Calculated properties

Compound  Symmetry  Functional  Enthalpy of formation [eV atom⁻¹]
Ba8S7O  P-3m1  r²SCAN  -2.36